Relaxed structures from a DFT study of these cases:
- a 2-atom Rh cluster on hydroxylated monoclinic HfO2(-111), with 2.3 terminal OH and 2.3 bridging OH per nm²
- a single Rh adatom on hydroxylated monoclinic HfO2(-111), with 2.3 terminal OH and 2.3 bridging OH per nm²
- a 3-atom Rh cluster on hydroxylated monoclinic HfO2(-111), with 2.3 terminal OH and 2.3 bridging OH per nm²
- a 4-atom Rh cluster on hydroxylated monoclinic HfO2(-111), with 2.3 terminal OH and 2.3 bridging OH per nm²
- a 5-atom Rh cluster on hydroxylated monoclinic HfO2(-111), with 2.3 terminal OH and 2.3 bridging OH per nm²
- a 6-atom Rh cluster on hydroxylated monoclinic HfO2(-111), with 2.3 terminal OH and 2.3 bridging OH per nm²

They can include metastable forms and reference structures, such as a clean host or a free molecule. Learned potentials proposed many of the starting structures, and made any amorphous part.

A slab (H12Hf36O78Rh5, net moment 1 μB), relaxed in PBEsol with the first 45 atoms held:
131
Lattice="11.8704 0 0 -4.9449 11.0328 0 0 0 29.8" pbc="T T F"
H 5.752 0.768 2.002
H 0.146 4.445 2.002
H 6.412 8.123 2.002
O 6.536 0.736 2.554
O 0.931 4.414 2.554
O 7.197 8.091 2.554
H 7.313 2.318 2.788
H 1.708 5.995 2.788
H -3.897 9.673 2.788
O 7.826 3.063 3.194
O 2.221 6.74 3.194
O -3.384 10.418 3.194
O 10.59 0.437 3.717
O 4.985 4.115 3.717
O -0.62 7.792 3.717
O 4.18 0.523 3.891
O -1.425 4.201 3.891
O 4.84 7.878 3.891
O 1.743 1.993 4.308
Hf 9.5 2.306 4.263
O 8.008 5.67 4.308
Hf 3.895 5.984 4.263
O 2.403 9.348 4.308
Hf -1.71 9.662 4.263
Hf 6.26 0.164 4.484
O 8.253 0.694 4.527
Hf 3.756 2.563 4.467
Hf 0.655 3.842 4.484
O 2.648 4.372 4.527
Hf -1.849 6.241 4.467
Hf 6.92 7.519 4.484
O -2.957 8.05 4.527
Hf 4.416 9.918 4.467
Hf 0.508 0.409 4.787
Hf 6.773 4.087 4.787
Hf 1.168 7.764 4.787
O 5.818 2.115 5.187
O 0.212 5.793 5.187
O 6.478 9.47 5.187
O -0.556 2.245 5.378
O 5.71 5.923 5.378
O 0.105 9.6 5.378
O 8.502 3.201 5.728
O 2.897 6.879 5.728
O -2.708 10.556 5.728
O 3.709 2.759 6.43
O -1.9 6.459 6.431
O 4.354 10.142 6.438
O 6.628 0.156 6.813
O 1.01 3.846 6.784
O 7.267 7.513 6.795
O 6.476 3.969 6.943
O 0.864 7.649 6.934
O 0.206 0.301 6.952
Hf 5.509 1.963 7.287
Hf -0.123 5.654 7.284
Hf 6.123 9.344 7.314
Hf 0.394 9.638 7.541
O 4.226 0.412 7.606
Hf -0.267 2.292 7.571
O -1.396 4.099 7.565
Hf 5.996 5.958 7.55
O 4.875 7.751 7.58
O 9.639 1.686 7.726
O 4.009 5.357 7.675
Hf 2.908 7.179 7.739
O -1.589 9.038 7.676
Hf -2.704 10.857 7.748
Hf 8.517 3.503 7.754
Hf 2.76 3.788 7.964
Hf -2.854 7.476 7.975
Hf 8.397 0.096 8.056
O 1.783 1.805 8.337
O 8.02 5.495 8.337
O 2.403 9.143 8.352
O 7.255 1.95 8.546
O 1.618 5.634 8.533
O -3.972 9.304 8.516
O 4.559 3.006 8.818
O -1.065 6.662 8.852
O 5.14 10.245 8.875
O -0.198 2.711 9.562
O 5.96 6.187 9.596
O 0.34 9.844 9.584
O 8.78 3.63 9.921
O 3.208 7.201 9.884
O -2.38 10.886 9.903
O 2.462 3.685 10.062
O -3.194 7.347 10.077
O 3.025 10.942 10.172
Hf 1.451 1.729 10.493
Hf 7.737 5.373 10.5
Hf 2.107 9.031 10.491
O 0.24 0.1 10.75
O 5.575 1.387 10.683
Hf 7.594 1.968 10.745
Hf 1.986 5.64 10.696
Hf -3.633 9.306 10.72
O 9.712 1.586 10.848
Hf 4.492 3.198 10.772
O 0.011 5.119 10.843
Hf -1.121 6.907 10.81
O 6.26 8.703 10.802
O 6.487 3.77 11.028
O 0.902 7.446 11.034
Hf 5.18 10.536 10.964
Hf -0.611 10.838 11.023
Hf -1.268 3.511 11.114
Hf 4.998 7.105 11.1
O -1.609 8.932 11.439
O 3.994 5.252 11.467
O 3.272 1.684 11.562
O -2.34 5.404 11.575
O 3.811 8.796 11.687
O 0.508 2.76 12.073
O 6.688 6.349 12.137
O 1.05 10.072 12.11
H 1.56 10.842 12.499
H 1.237 3.939 12.601
H 7.194 7.094 12.557
O 7.251 1.387 12.755
O 1.738 4.855 12.75
O -3.874 8.794 12.802
Rh 9.377 1.389 12.898
H 2.634 4.676 13.093
H -2.98 8.727 13.19
H 6.908 1.982 13.441
Rh 4.391 9.877 13.395
Rh -0.217 1.491 13.504
Rh 6.726 10.154 13.763
Rh 10.094 0.448 15.116

A slab (H12Hf36O78Rh5, net moment 1 μB), relaxed in rev-vdW-DF2 with the first 45 atoms held:
131
Lattice="11.8704 0 0 -4.9449 11.0328 0 0 0 29.8" pbc="T T F"
H 5.752 0.768 2.002
H 0.146 4.445 2.002
H 6.412 8.123 2.002
O 6.536 0.736 2.554
O 0.931 4.414 2.554
O 7.197 8.091 2.554
H 7.313 2.318 2.788
H 1.708 5.995 2.788
H -3.897 9.673 2.788
O 7.826 3.063 3.194
O 2.221 6.74 3.194
O -3.384 10.418 3.194
O 10.59 0.437 3.717
O 4.985 4.115 3.717
O -0.62 7.792 3.717
O 4.18 0.523 3.891
O -1.425 4.201 3.891
O 4.84 7.878 3.891
O 1.743 1.993 4.308
Hf 9.5 2.306 4.263
O 8.008 5.67 4.308
Hf 3.895 5.984 4.263
O 2.403 9.348 4.308
Hf -1.71 9.662 4.263
Hf 6.26 0.164 4.484
O 8.253 0.694 4.527
Hf 3.756 2.563 4.467
Hf 0.655 3.842 4.484
O 2.648 4.372 4.527
Hf -1.849 6.241 4.467
Hf 6.92 7.519 4.484
O -2.957 8.05 4.527
Hf 4.416 9.918 4.467
Hf 0.508 0.409 4.787
Hf 6.773 4.087 4.787
Hf 1.168 7.764 4.787
O 5.818 2.115 5.187
O 0.212 5.793 5.187
O 6.478 9.47 5.187
O -0.556 2.245 5.378
O 5.71 5.923 5.378
O 0.105 9.6 5.378
O 8.502 3.201 5.728
O 2.897 6.879 5.728
O -2.708 10.556 5.728
O 3.704 2.759 6.446
O -1.908 6.451 6.445
O 4.351 10.141 6.456
O 6.632 0.155 6.832
O 1.012 3.833 6.799
O 7.272 7.515 6.809
O 0.204 0.298 6.971
O 6.474 3.965 6.961
O 0.861 7.649 6.952
Hf 5.504 1.97 7.311
Hf -0.114 5.656 7.307
Hf 6.124 9.346 7.34
O 4.226 0.411 7.636
Hf -0.269 2.287 7.602
O -1.393 4.095 7.608
Hf 5.998 5.958 7.572
O 4.874 7.752 7.613
Hf 0.397 9.635 7.567
O 9.633 1.677 7.741
O 4.016 5.35 7.683
O -1.59 9.03 7.683
Hf 8.515 3.497 7.767
Hf 2.901 7.164 7.765
Hf -2.703 10.844 7.758
Hf 2.756 3.793 8
Hf -2.855 7.465 8.004
Hf 8.396 0.082 8.088
O 1.79 1.794 8.367
O 8.025 5.487 8.366
O 2.411 9.136 8.387
O 1.618 5.624 8.55
O 7.25 1.947 8.588
O -3.978 9.302 8.562
O 4.562 3.008 8.866
O -1.061 6.668 8.886
O 5.155 10.251 8.926
O -0.21 2.652 9.621
O 5.97 6.195 9.629
O 0.339 9.83 9.624
O 3.206 7.183 9.935
O -2.38 10.879 9.934
O 8.792 3.623 9.957
O 2.449 3.667 10.114
O -3.196 7.339 10.126
O 3.029 10.932 10.23
Hf 1.48 1.695 10.505
Hf 7.735 5.371 10.548
Hf 2.109 9.006 10.539
O 5.577 1.371 10.73
Hf 7.583 1.956 10.793
Hf 4.485 3.197 10.836
O -0.01 5.082 10.84
Hf 1.982 5.607 10.838
Hf -3.631 9.296 10.79
O 0.25 0.107 10.896
Hf -1.117 6.894 10.859
O 6.263 8.703 10.871
O 9.707 1.578 10.955
Hf 5.17 10.527 11.037
O 6.494 3.762 11.072
O 0.892 7.437 11.09
Hf -0.609 10.82 11.085
Hf -1.303 3.513 11.161
Hf 4.991 7.091 11.151
O 4.042 5.227 11.5
O -1.603 8.923 11.492
O 3.266 1.658 11.632
O -2.351 5.394 11.652
O 3.812 8.792 11.752
O 0.541 2.761 12.175
O 6.687 6.327 12.206
O 1.048 10.048 12.186
H 1.073 3.594 12.538
H 1.556 10.796 12.596
H 7.194 7.043 12.659
O 7.26 1.43 12.826
O 1.709 4.931 12.788
O -3.853 8.824 12.89
Rh 9.41 1.421 13.041
H 2.523 4.876 13.315
H -2.968 8.739 13.294
H 6.894 2.038 13.489
Rh 4.387 9.875 13.496
Rh -0.189 1.502 13.74
Rh 6.73 10.136 13.952
Rh 10.055 0.435 15.28

A slab (H12Hf36O78Rh6, net moment 6 μB), relaxed in r2SCAN+rVV10 with the first 45 atoms held:
132
Lattice="11.8704 0 0 -4.9449 11.0328 0 0 0 29.8" pbc="T T F"
H 5.752 0.768 2.002
H 0.146 4.445 2.002
H 6.412 8.123 2.002
O 6.536 0.736 2.554
O 0.931 4.414 2.554
O 7.197 8.091 2.554
H 7.313 2.318 2.788
H 1.708 5.995 2.788
H -3.897 9.673 2.788
O 7.826 3.063 3.194
O 2.221 6.74 3.194
O -3.384 10.418 3.194
O 10.59 0.437 3.717
O 4.985 4.115 3.717
O -0.62 7.792 3.717
O 4.18 0.523 3.891
O -1.425 4.201 3.891
O 4.84 7.878 3.891
O 1.743 1.993 4.308
Hf 9.5 2.306 4.263
O 8.008 5.67 4.308
Hf 3.895 5.984 4.263
O 2.403 9.348 4.308
Hf -1.71 9.662 4.263
Hf 6.26 0.164 4.484
O 8.253 0.694 4.527
Hf 3.756 2.563 4.467
Hf 0.655 3.842 4.484
O 2.648 4.372 4.527
Hf -1.849 6.241 4.467
Hf 6.92 7.519 4.484
O -2.957 8.05 4.527
Hf 4.416 9.918 4.467
Hf 0.508 0.409 4.787
Hf 6.773 4.087 4.787
Hf 1.168 7.764 4.787
O 5.818 2.115 5.187
O 0.212 5.793 5.187
O 6.478 9.47 5.187
O -0.556 2.245 5.378
O 5.71 5.923 5.378
O 0.105 9.6 5.378
O 8.502 3.201 5.728
O 2.897 6.879 5.728
O -2.708 10.556 5.728
O 3.712 2.781 6.432
O -1.914 6.441 6.434
O 4.354 10.119 6.431
O 6.615 0.157 6.787
O 1.004 3.825 6.805
O 7.282 7.501 6.795
O 0.203 0.299 6.948
O 0.869 7.659 6.934
O 6.474 3.976 6.952
Hf 5.498 1.976 7.294
Hf -0.132 5.662 7.307
Hf 6.16 9.33 7.286
Hf 6.004 5.959 7.545
Hf 0.385 9.636 7.543
O 4.222 0.415 7.587
Hf -0.277 2.284 7.597
O -1.386 4.086 7.624
O 4.884 7.768 7.604
O 9.614 1.681 7.681
O 4.027 5.353 7.698
Hf 2.908 7.181 7.733
O -1.582 9.041 7.675
Hf -2.702 10.851 7.742
Hf 8.516 3.491 7.769
Hf 8.354 0.124 7.985
Hf 2.754 3.785 7.972
Hf -2.823 7.47 8.013
O 1.783 1.795 8.336
O 2.413 9.154 8.348
O 8.037 5.474 8.374
O 7.226 1.95 8.545
O 1.64 5.637 8.505
O -3.974 9.307 8.513
O -1.043 6.684 8.837
O 5.195 10.352 8.82
O 4.527 2.937 8.861
O -0.272 2.512 9.627
O 5.992 6.242 9.579
O 0.368 9.954 9.581
O 8.807 3.519 9.945
O 3.21 7.218 9.892
O -2.392 10.868 9.9
O 2.422 3.669 10.078
O -3.125 7.38 10.122
O 3.062 11.011 10.084
Hf 1.449 1.664 10.475
Hf 7.708 5.35 10.496
Hf 2.119 9.062 10.485
Hf 1.984 5.619 10.716
O 6.243 8.726 10.69
Hf 7.639 1.944 10.839
Hf 4.474 3.222 10.808
O 0.011 5.042 10.775
Hf -3.64 9.295 10.802
Hf 5.156 10.543 10.772
O 6.453 3.803 10.885
Hf -1.066 6.846 10.891
O 0.923 7.46 10.877
O 0.246 0.067 10.998
O 5.646 1.441 10.964
Hf 4.966 7.173 11.011
Hf -0.612 10.89 11.045
Hf -1.308 3.458 11.226
O 9.71 1.463 11.313
O 4.027 5.256 11.405
O 3.25 1.675 11.549
O -2.358 5.355 11.469
O 3.903 9.025 11.579
O -1.609 9.124 11.622
O 0.528 2.624 12.129
O 1.011 9.981 12.114
O 6.599 6.487 12.175
H 7.119 7.363 12.474
H 1.05 3.314 12.57
H 1.522 10.688 12.572
O 7.806 8.616 12.705
O 1.786 5.287 12.804
O 7.507 0.994 12.852
H 8.26 0.441 13.102
H 2.626 5.278 13.276
Rh -1.064 7.929 13.3
H -3.283 8.411 13.265
Rh 8.273 2.808 13.486
Rh 7.25 4.908 13.48
Rh -2.46 5.905 13.669
Rh -0.009 5.676 13.84
Rh -1.45 3.659 13.883

A slab (H12Hf36O78Rh6, net moment 6 μB), relaxed in r2SCAN+rVV10 with the first 45 atoms held:
132
Lattice="11.8704 0 0 -4.9449 11.0328 0 0 0 29.8" pbc="T T F"
H 5.752 0.768 2.002
H 0.146 4.445 2.002
H 6.412 8.123 2.002
O 6.536 0.736 2.554
O 0.931 4.414 2.554
O 7.197 8.091 2.554
H 7.313 2.318 2.788
H 1.708 5.995 2.788
H -3.897 9.673 2.788
O 7.826 3.063 3.194
O 2.221 6.74 3.194
O -3.384 10.418 3.194
O 10.59 0.437 3.717
O 4.985 4.115 3.717
O -0.62 7.792 3.717
O 4.18 0.523 3.891
O -1.425 4.201 3.891
O 4.84 7.878 3.891
O 1.743 1.993 4.308
Hf 9.5 2.306 4.263
O 8.008 5.67 4.308
Hf 3.895 5.984 4.263
O 2.403 9.348 4.308
Hf -1.71 9.662 4.263
Hf 6.26 0.164 4.484
O 8.253 0.694 4.527
Hf 3.756 2.563 4.467
Hf 0.655 3.842 4.484
O 2.648 4.372 4.527
Hf -1.849 6.241 4.467
Hf 6.92 7.519 4.484
O -2.957 8.05 4.527
Hf 4.416 9.918 4.467
Hf 0.508 0.409 4.787
Hf 6.773 4.087 4.787
Hf 1.168 7.764 4.787
O 5.818 2.115 5.187
O 0.212 5.793 5.187
O 6.478 9.47 5.187
O -0.556 2.245 5.378
O 5.71 5.923 5.378
O 0.105 9.6 5.378
O 8.502 3.201 5.728
O 2.897 6.879 5.728
O -2.708 10.556 5.728
O 3.713 2.775 6.426
O -1.917 6.442 6.437
O 4.354 10.121 6.433
O 6.611 0.146 6.79
O 1.001 3.827 6.794
O 7.293 7.512 6.804
O 0.197 0.291 6.948
O 0.869 7.659 6.933
O 6.482 3.982 6.96
Hf 5.502 1.971 7.291
Hf -0.128 5.657 7.293
Hf 6.16 9.332 7.288
Hf 6.012 5.966 7.542
O 4.225 0.41 7.598
Hf -0.285 2.281 7.588
O -1.387 4.084 7.622
O 4.881 7.77 7.577
Hf 0.374 9.629 7.558
O 9.607 1.677 7.683
O 4.036 5.354 7.706
Hf 2.914 7.185 7.737
O -1.597 9.038 7.661
Hf -2.705 10.852 7.736
Hf 8.514 3.5 7.788
Hf 8.35 0.119 7.983
Hf 2.755 3.786 7.953
Hf -2.82 7.466 8.038
O 1.774 1.802 8.317
O 8.043 5.493 8.41
O 2.398 9.156 8.361
O 7.216 1.938 8.541
O 1.645 5.639 8.496
O -3.982 9.312 8.549
O 4.519 2.928 8.846
O -1.03 6.673 8.824
O 5.184 10.331 8.832
O -0.291 2.482 9.618
O 6.002 6.305 9.563
O 0.304 9.872 9.617
O 8.808 3.474 9.938
O 3.22 7.216 9.895
O -2.389 10.886 9.868
O 2.415 3.663 10.05
O 3.047 11.006 10.089
O -3.023 7.464 10.182
Hf 1.446 1.681 10.46
Hf 2.11 9.047 10.492
Hf 7.647 5.373 10.56
O 0.031 4.975 10.737
Hf 2.015 5.608 10.699
Hf 7.629 1.938 10.828
Hf 4.465 3.228 10.79
O 6.447 3.789 10.821
O 6.269 8.752 10.775
Hf -3.627 9.362 10.801
Hf 5.143 10.535 10.783
Hf -1.017 6.723 10.863
O 0.935 7.426 10.907
O 0.241 0.089 11.004
O 5.637 1.458 10.989
Hf 5 7.164 11.045
Hf -0.634 10.931 11.063
Hf -1.325 3.411 11.219
O 9.697 1.442 11.347
O 4.011 5.238 11.387
O -2.36 5.3 11.429
O 3.237 1.708 11.534
O 3.897 9.022 11.588
O -1.835 9.535 11.954
O 0.525 2.621 12.123
O 6.552 6.388 12.117
O 1.006 9.981 12.107
H 1.037 3.331 12.542
H 1.501 10.668 12.6
H 7.224 7.822 12.729
O 1.762 5.259 12.785
O 7.494 1.061 12.873
O 7.727 8.673 12.857
H 8.245 0.502 13.116
Rh -1.15 8.021 13.188
H 2.586 5.248 13.284
H -3.306 8.401 13.331
Rh 8.295 2.863 13.488
Rh 7.232 4.959 13.467
Rh -2.481 5.969 13.578
Rh -0.039 5.811 13.752
Rh -1.438 3.74 13.89

A slab (H12Hf36O78Rh6, net moment 2 μB), relaxed in r2SCAN+rVV10 with the first 45 atoms held:
132
Lattice="11.8704 0 0 -4.9449 11.0328 0 0 0 29.8" pbc="T T F"
H 5.752 0.768 2.002
H 0.146 4.445 2.002
H 6.412 8.123 2.002
O 6.536 0.736 2.554
O 0.931 4.414 2.554
O 7.197 8.091 2.554
H 7.313 2.318 2.788
H 1.708 5.995 2.788
H -3.897 9.673 2.788
O 7.826 3.063 3.194
O 2.221 6.74 3.194
O -3.384 10.418 3.194
O 10.59 0.437 3.717
O 4.985 4.115 3.717
O -0.62 7.792 3.717
O 4.18 0.523 3.891
O -1.425 4.201 3.891
O 4.84 7.878 3.891
O 1.743 1.993 4.308
Hf 9.5 2.306 4.263
O 8.008 5.67 4.308
Hf 3.895 5.984 4.263
O 2.403 9.348 4.308
Hf -1.71 9.662 4.263
Hf 6.26 0.164 4.484
O 8.253 0.694 4.527
Hf 3.756 2.563 4.467
Hf 0.655 3.842 4.484
O 2.648 4.372 4.527
Hf -1.849 6.241 4.467
Hf 6.92 7.519 4.484
O -2.957 8.05 4.527
Hf 4.416 9.918 4.467
Hf 0.508 0.409 4.787
Hf 6.773 4.087 4.787
Hf 1.168 7.764 4.787
O 5.818 2.115 5.187
O 0.212 5.793 5.187
O 6.478 9.47 5.187
O -0.556 2.245 5.378
O 5.71 5.923 5.378
O 0.105 9.6 5.378
O 8.502 3.201 5.728
O 2.897 6.879 5.728
O -2.708 10.556 5.728
O 3.701 2.792 6.433
O -1.893 6.472 6.434
O 4.379 10.16 6.429
O 6.613 0.16 6.804
O 1.024 3.843 6.795
O 7.29 7.511 6.78
O 0.2 0.297 6.946
O 6.469 3.986 6.943
O 0.863 7.657 6.953
Hf 5.47 1.991 7.314
Hf -0.101 5.657 7.287
Hf 6.16 9.332 7.286
Hf -0.272 2.298 7.527
O -1.39 4.092 7.531
Hf 5.998 5.972 7.54
O 4.872 7.772 7.516
O 4.211 0.403 7.575
Hf 0.39 9.649 7.592
O 9.642 1.677 7.724
Hf 8.515 3.506 7.741
O 4.037 5.37 7.737
Hf 2.908 7.188 7.743
O -1.579 9.019 7.717
Hf -2.691 10.837 7.756
Hf 8.359 0.117 7.977
Hf 2.781 3.801 8.02
Hf -2.851 7.465 7.993
O 1.746 1.8 8.331
O 8.037 5.481 8.336
O 2.448 9.167 8.322
O 7.242 1.968 8.508
O 1.626 5.648 8.536
O -3.984 9.296 8.528
O 4.498 2.925 8.866
O -1.088 6.575 8.871
O 5.181 10.252 8.869
O 6.076 6.461 9.54
O -0.265 2.702 9.566
O 0.427 9.95 9.615
O 8.871 3.549 9.895
O 3.253 7.249 9.896
O -2.367 10.864 9.901
O 8.047 0.026 10.081
O 2.427 3.721 10.119
O -3.187 7.353 10.111
Hf 1.43 1.694 10.41
Hf 7.768 5.401 10.469
Hf 2.151 9.06 10.465
Hf 7.608 1.996 10.731
O 6.495 3.843 10.662
O 0.217 0.137 10.791
Hf 2.028 5.671 10.786
Hf -1.093 6.883 10.816
O 0.91 7.462 10.849
Hf -3.529 9.334 10.793
Hf 5.158 10.596 10.809
O 5.663 1.415 10.911
Hf 4.543 3.238 10.915
Hf 5.053 7.242 11.038
Hf -1.261 3.49 11.089
O 0.078 5.084 11.078
O 6.369 8.815 11.079
Hf -0.598 10.848 11.205
O 4.119 5.353 11.338
O -1.507 8.833 11.322
O 9.656 1.556 11.414
O 3.21 1.651 11.364
O -2.339 5.327 11.56
O 3.944 9.048 11.551
O 0.38 2.569 12.121
O 6.623 6.251 12.115
O 1.186 9.997 12.076
H 0.963 3.038 12.738
H 6.305 5.548 12.714
O 7.569 2.557 12.758
O 2.223 5.828 12.876
O -3.429 9.632 12.875
H 1.247 9.872 13.025
H 8.23 2.117 13.302
Rh 3.855 4.485 13.29
H -4.234 9.944 13.302
Rh 3.392 2.028 13.376
H 1.488 5.873 13.49
Rh -1.776 10.691 13.632
Rh 5.749 2.927 13.828
Rh 4.793 0.933 15.068
Rh 3.892 3.267 15.443

A slab (H12Hf36O78Rh6, net moment 2 μB), relaxed in r2SCAN+rVV10 with the first 45 atoms held:
132
Lattice="11.8704 0 0 -4.9449 11.0328 0 0 0 29.8" pbc="T T F"
H 5.752 0.768 2.002
H 0.146 4.445 2.002
H 6.412 8.123 2.002
O 6.536 0.736 2.554
O 0.931 4.414 2.554
O 7.197 8.091 2.554
H 7.313 2.318 2.788
H 1.708 5.995 2.788
H -3.897 9.673 2.788
O 7.826 3.063 3.194
O 2.221 6.74 3.194
O -3.384 10.418 3.194
O 10.59 0.437 3.717
O 4.985 4.115 3.717
O -0.62 7.792 3.717
O 4.18 0.523 3.891
O -1.425 4.201 3.891
O 4.84 7.878 3.891
O 1.743 1.993 4.308
Hf 9.5 2.306 4.263
O 8.008 5.67 4.308
Hf 3.895 5.984 4.263
O 2.403 9.348 4.308
Hf -1.71 9.662 4.263
Hf 6.26 0.164 4.484
O 8.253 0.694 4.527
Hf 3.756 2.563 4.467
Hf 0.655 3.842 4.484
O 2.648 4.372 4.527
Hf -1.849 6.241 4.467
Hf 6.92 7.519 4.484
O -2.957 8.05 4.527
Hf 4.416 9.918 4.467
Hf 0.508 0.409 4.787
Hf 6.773 4.087 4.787
Hf 1.168 7.764 4.787
O 5.818 2.115 5.187
O 0.212 5.793 5.187
O 6.478 9.47 5.187
O -0.556 2.245 5.378
O 5.71 5.923 5.378
O 0.105 9.6 5.378
O 8.502 3.201 5.728
O 2.897 6.879 5.728
O -2.708 10.556 5.728
O 3.701 2.792 6.433
O -1.893 6.472 6.434
O 4.379 10.16 6.429
O 6.614 0.159 6.804
O 1.025 3.843 6.795
O 7.291 7.511 6.78
O 0.2 0.297 6.946
O 6.469 3.985 6.943
O 0.864 7.657 6.954
Hf 5.471 1.99 7.315
Hf -0.101 5.657 7.286
Hf 6.16 9.332 7.286
Hf -0.271 2.297 7.527
O -1.39 4.092 7.531
Hf 5.998 5.972 7.54
O 4.873 7.772 7.516
O 4.212 0.403 7.576
Hf 0.391 9.649 7.592
O 9.643 1.677 7.724
Hf 8.515 3.506 7.741
O 4.037 5.37 7.738
Hf 2.909 7.189 7.743
O -1.578 9.019 7.718
Hf -2.69 10.838 7.755
Hf 8.36 0.117 7.978
Hf 2.782 3.801 8.02
Hf -2.851 7.465 7.993
O 1.746 1.8 8.331
O 8.038 5.48 8.335
O 2.449 9.167 8.323
O 7.242 1.968 8.509
O 1.627 5.647 8.536
O -3.983 9.296 8.528
O 4.498 2.924 8.866
O -1.087 6.573 8.871
O 5.182 10.251 8.869
O 6.077 6.461 9.54
O -0.264 2.701 9.566
O 0.43 9.952 9.616
O 8.873 3.549 9.895
O 3.255 7.25 9.896
O -2.365 10.866 9.901
O 8.049 0.027 10.082
O 2.427 3.72 10.119
O -3.187 7.352 10.11
Hf 1.433 1.694 10.411
Hf 7.77 5.4 10.468
Hf 2.153 9.06 10.467
Hf 7.609 1.996 10.732
O 6.495 3.842 10.663
O 0.219 0.138 10.793
Hf 2.03 5.671 10.784
Hf -1.091 6.882 10.815
O 0.912 7.461 10.844
Hf -3.527 9.333 10.791
Hf 5.161 10.597 10.809
O 5.663 1.414 10.914
Hf 4.544 3.237 10.915
Hf 5.055 7.241 11.037
Hf -1.259 3.489 11.09
O 0.08 5.083 11.079
O 6.371 8.816 11.082
Hf -0.598 10.846 11.205
O 4.123 5.351 11.333
O -1.505 8.832 11.315
O 9.657 1.557 11.418
O 3.208 1.651 11.371
O -2.337 5.326 11.56
O 3.946 9.05 11.552
O 0.384 2.57 12.121
O 6.625 6.25 12.114
O 1.186 9.994 12.076
H 0.966 3.045 12.735
H 6.304 5.546 12.712
O 7.565 2.552 12.761
O 2.231 5.829 12.874
O -3.42 9.631 12.873
H 1.274 9.923 13.029
H 8.23 2.117 13.305
Rh 3.862 4.487 13.286
H -4.224 9.939 13.302
Rh 3.395 2.026 13.382
H 1.497 5.872 13.49
Rh -1.771 10.691 13.636
Rh 5.749 2.925 13.835
Rh 4.786 0.938 15.082
Rh 3.885 3.277 15.44

A slab (H12Hf36O78Rh6, net moment 4 μB), relaxed in r2SCAN+rVV10 with the first 45 atoms held:
132
Lattice="11.8704 0 0 -4.9449 11.0328 0 0 0 29.8" pbc="T T F"
H 5.752 0.768 2.002
H 0.146 4.445 2.002
H 6.412 8.123 2.002
O 6.536 0.736 2.554
O 0.931 4.414 2.554
O 7.197 8.091 2.554
H 7.313 2.318 2.788
H 1.708 5.995 2.788
H -3.897 9.673 2.788
O 7.826 3.063 3.194
O 2.221 6.74 3.194
O -3.384 10.418 3.194
O 10.59 0.437 3.717
O 4.985 4.115 3.717
O -0.62 7.792 3.717
O 4.18 0.523 3.891
O -1.425 4.201 3.891
O 4.84 7.878 3.891
O 1.743 1.993 4.308
Hf 9.5 2.306 4.263
O 8.008 5.67 4.308
Hf 3.895 5.984 4.263
O 2.403 9.348 4.308
Hf -1.71 9.662 4.263
Hf 6.26 0.164 4.484
O 8.253 0.694 4.527
Hf 3.756 2.563 4.467
Hf 0.655 3.842 4.484
O 2.648 4.372 4.527
Hf -1.849 6.241 4.467
Hf 6.92 7.519 4.484
O -2.957 8.05 4.527
Hf 4.416 9.918 4.467
Hf 0.508 0.409 4.787
Hf 6.773 4.087 4.787
Hf 1.168 7.764 4.787
O 5.818 2.115 5.187
O 0.212 5.793 5.187
O 6.478 9.47 5.187
O -0.556 2.245 5.378
O 5.71 5.923 5.378
O 0.105 9.6 5.378
O 8.502 3.201 5.728
O 2.897 6.879 5.728
O -2.708 10.556 5.728
O 3.693 2.773 6.437
O -1.902 6.45 6.432
O 4.375 10.149 6.433
O 6.61 0.156 6.809
O 1.021 3.831 6.797
O 7.281 7.508 6.782
O 0.203 0.298 6.945
O 6.47 3.984 6.938
O 0.866 7.654 6.952
Hf 5.463 1.991 7.326
Hf -0.098 5.651 7.282
Hf 6.159 9.334 7.294
Hf -0.268 2.288 7.535
Hf 5.993 5.965 7.54
O 4.214 0.402 7.617
O -1.382 4.089 7.576
O 4.88 7.776 7.57
Hf 0.392 9.643 7.589
O 9.636 1.683 7.7
Hf 8.512 3.507 7.734
O 4.023 5.371 7.694
Hf 2.906 7.179 7.742
O -1.584 9.017 7.695
Hf -2.696 10.826 7.759
Hf 8.363 0.118 7.976
Hf 2.785 3.799 8.023
Hf -2.856 7.468 7.989
O 1.759 1.786 8.349
O 8.024 5.48 8.345
O 2.461 9.161 8.328
O 7.248 1.969 8.505
O 1.626 5.639 8.535
O -3.988 9.294 8.527
O -1.076 6.597 8.847
O 4.527 2.99 8.864
O 5.209 10.316 8.872
O -0.273 2.611 9.584
O 6.01 6.333 9.566
O 0.408 9.875 9.608
O 8.828 3.547 9.888
O 3.233 7.214 9.902
O -2.43 10.847 9.911
O 8.046 0.007 10.086
O 2.4 3.692 10.116
O -3.176 7.347 10.092
Hf 1.471 1.674 10.433
Hf 7.731 5.397 10.482
Hf 2.128 9.031 10.462
O 5.629 1.364 10.736
Hf 7.565 1.96 10.729
Hf 2.023 5.648 10.801
Hf -1.089 6.862 10.788
Hf 5.13 10.584 10.824
O 6.532 3.81 10.883
O 0.908 7.447 10.893
O 6.316 8.815 10.942
Hf -3.553 9.293 10.864
O 0.19 0.161 11.008
Hf 4.529 3.214 10.952
Hf -1.312 3.493 11.031
O 0.049 5.057 10.989
Hf 5.025 7.214 11.052
Hf -0.628 10.83 11.179
O -1.457 8.8 11.35
O 3.24 1.646 11.39
O 4.091 5.334 11.422
O 9.617 1.609 11.454
O 3.933 9.034 11.549
O -2.365 5.338 11.576
O 6.65 6.345 12.104
O 1.252 10.004 12.142
O 0.305 2.7 12.206
H 1.79 10.756 12.453
H 0.928 3.332 12.62
H 7.15 7.065 12.552
O 7.222 1.645 12.801
O 2.069 5.779 12.893
O -3.684 8.408 12.858
Rh 3.485 4.199 13.23
H -3.009 7.792 13.168
Rh 0.709 0.849 13.277
Rh -2.562 10.16 13.302
H 8.001 1.698 13.365
H 1.305 5.924 13.455
Rh 2.978 1.83 13.597
Rh 5.363 2.541 13.636
Rh 4.637 0.016 13.763
